Simulation summary

H-terminated Si0.5Ge0.5(100)-(2×1) with one H per dimer atom, etch step (*Ge)2(*SiH)GeH + O(g) → (*Ge)2(*SiH)Ge• + OH(g) (O• taking H), 1.22 nm² cell / r2SCAN+rVV10 (remark: one random arrangement of the alloy; other bonds change too) / ZPE correction to the reaction energy (separated reactants → separated products) 0.03 eV
SiO2 (amorphous, dried, strained and exposed Si, free OH: 1.4/nm²), C atom (in C4F6; bonded to 2 F and C) of reacted hexafluorobutadiene (inserted into a surface Si-O bond), coverage 0.69 per nm² / PBEsol ΔSCF on r2SCAN+rVV10 geometries (remark: not checked against measurements; one small patch, and a learned potential made the glass; the surface is metastable, as it has a lower form; other products may be lower) / C 1s core-level shift (CLS) from the line of C with bonds to 2 F and to C in gas-phase C4F6 -0.66 eV